- a-In-Zn-O (cation ratio In:Zn = 1:5), Zn atom (bonded to 5 O; to 4 O without the defect; 2.28 Å from the defect) at interstitial H (charge -1; as a hydroxyl; nearest metals Zn at 2.3 Å, Zn at 2.5 Å, Zn at 2.5 Å, Zn at 2.5 Å and In at 2.8 Å): r2SCAN (remark: such values missed their lab check; a learned potential made the glass; it may ionize in a larger cell; metals trap two of the electrons, and in HSE06 such forms are almost never as stable as charge +1; includes a lasting rearrangement of the glass) quadrupole coupling C_Q of ⁶⁷Zn -18.4 MHz, field-gradient asymmetry η 0.83
- a-InGaZnO (In:Ga:Zn = 1:3:6), Zn atom (neighbours O at 1.90, 1.93 and 2.08 Å; H at 1.68 Å; nearest metal Ga at 3.05 Å; 1.68 Å from the defect) at an O vacancy with one H 4.0 Å away (charge -1; as H on metal; the missing O was bonded to 2 Ga and 2 Zn; the metals nearest to the vacant site are Ga at 1.3 Å, Zn at 1.8 Å, Zn at 2.0 Å, Zn at 3.1 Å and Ga at 3.6 Å): r2SCAN (remark: such values missed their lab check; a learned potential made the glass; metals trap two of the electrons, and in HSE06 such forms are almost never as stable as charge +1; includes a lasting rearrangement of the glass) quadrupole coupling C_Q of ⁶⁷Zn -17.4 MHz, field-gradient asymmetry η 0.45